| Compound | Space group | Case | lab value | Functional | Result |
|---|---|---|---|---|---|
| NaCaTmS3 | C2/m | temperature: 300 | - | Boltzmann equation in r2SCAN+rVV10 | average lattice thermal conductivity at 300 K (r2SCAN+rVV10) 4.1 W/m·K; lowest directional κ$_L$ at 300 K (r2SCAN, phonon BTE) 3.32 W/m·K; ratio of largest to smallest principal lattice thermal conductivity at 300 K from the phonon Boltzmann equation at the r²SCAN level 1.38; mean phonon Γ/ω at 300 K (r2SCAN BTE) 1.32 %; off-diagonal fraction κ$_{OD}$/κ$_L$ at 300 K (BTE, r2SCAN) 4.97 % |
| CaCo$_2$O$_6$Si | C2/m | temperature: 300 | - | Boltzmann equation in r2SCAN+rVV10 | average lattice thermal conductivity at 300 K (r2SCAN+rVV10) 28.1 W/m·K; lowest directional κ$_L$ at 300 K (r2SCAN, phonon BTE) 8.85 W/m·K; ratio of largest to smallest principal lattice thermal conductivity at 300 K from the phonon Boltzmann equation at the r²SCAN level 4.40; mean phonon Γ/ω at 300 K (r2SCAN BTE) 0.59 %; off-diagonal fraction κ$_{OD}$/κ$_L$ at 300 K (BTE, r2SCAN) 1.21 % |
| 2H-S$_2$W | - | temperature: 300 | thermal conductivity = 53 W/(m K) (bilayer) | Boltzmann equation in r2SCAN+D4 | average lattice thermal conductivity at 300 K (r2SCAN+rVV10) 134.9 W/m·K; lowest directional κ$_L$ at 300 K (r2SCAN, phonon BTE) 2.97 W/m·K; ratio of largest to smallest principal lattice thermal conductivity at 300 K from the phonon Boltzmann equation at the r²SCAN level 67.52; mean phonon Γ/ω at 300 K (r2SCAN BTE) 0.14 %; off-diagonal fraction κ$_{OD}$/κ$_L$ at 300 K (BTE, r2SCAN) 0.02 % |
| BeS$_3$Si | P4$_2$/mnm | temperature: 300 | - | Boltzmann equation in r2SCAN+rVV10 | average lattice thermal conductivity at 300 K (r2SCAN+rVV10) 18.7 W/m·K; lowest directional κ$_L$ at 300 K (r2SCAN, phonon BTE) 17.41 W/m·K; ratio of largest to smallest principal lattice thermal conductivity at 300 K from the phonon Boltzmann equation at the r²SCAN level 1.22; mean phonon Γ/ω at 300 K (r2SCAN BTE) 0.51 %; off-diagonal fraction κ$_{OD}$/κ$_L$ at 300 K (BTE, r2SCAN) 1.25 % |
| orthorhombic perovskite RhPrO$_{3}$ | - | temperature: 300 | - | Boltzmann equation in r2SCAN+rVV10 | average lattice thermal conductivity at 300 K (r2SCAN+rVV10) 7.9 W/m·K; lowest directional κ$_L$ at 300 K (r2SCAN, phonon BTE) 7.40 W/m·K; ratio of largest to smallest principal lattice thermal conductivity at 300 K from the phonon Boltzmann equation at the r²SCAN level 1.13; mean phonon Γ/ω at 300 K (r2SCAN BTE) 1.70 %; off-diagonal fraction κ$_{OD}$/κ$_L$ at 300 K (BTE, r2SCAN) 4.00 % |
| Ba$_2$ISb | R$\bar{3}$m | temperature: 300 | - | Boltzmann equation in r2SCAN+rVV10 | average lattice thermal conductivity at 300 K (r2SCAN+rVV10) 1.66 W/m·K; lowest directional κ$_L$ at 300 K (r2SCAN, phonon BTE) 1.24 W/m·K; ratio of largest to smallest principal lattice thermal conductivity at 300 K from the phonon Boltzmann equation at the r²SCAN level 1.50; mean phonon Γ/ω at 300 K (r2SCAN BTE) 1.90 %; off-diagonal fraction κ$_{OD}$/κ$_L$ at 300 K (BTE, r2SCAN) 4.00 % |
| TlCu3In6GeTe13 | R3 | temperature: 300 | - | Boltzmann equation in r2SCAN+rVV10 | average lattice thermal conductivity at 300 K (r2SCAN+rVV10) 0.25 W/m·K; lowest directional κ$_L$ at 300 K (r2SCAN, phonon BTE) 0.24 W/m·K; ratio of largest to smallest principal lattice thermal conductivity at 300 K from the phonon Boltzmann equation at the r²SCAN level 1.10; mean phonon Γ/ω at 300 K (r2SCAN BTE) 5.20 %; off-diagonal fraction κ$_{OD}$/κ$_L$ at 300 K (BTE, r2SCAN) 58.00 % |
| BSe$_3$W | R3m | temperature: 300 | - | Boltzmann equation in r2SCAN+rVV10 | average lattice thermal conductivity at 300 K (r2SCAN+rVV10) 52.4 W/m·K; mean phonon Γ/ω at 300 K (r2SCAN BTE) 0.19 %; off-diagonal fraction κ$_{OD}$/κ$_L$ at 300 K (BTE, r2SCAN) 0.21 % |